First-principles data

[PBE0-D3(BJ)] the gas-phase reaction AlHI2 → AlI2 + H: d(Al-H) to the leaving ligand in the reactant = 1.568 angstrom, Σ(Wiberg-Mayer bond orders) to the leaving ligand = 0.88, relaxed force constant of the cleaved bond, before cleavage = 224 N/m, q_Bader(LG), reactant (LG = leaving group) = -0.69 e, electronic dissociation energy with fragments kept at their geometries in the reactant = 327 kJ/mol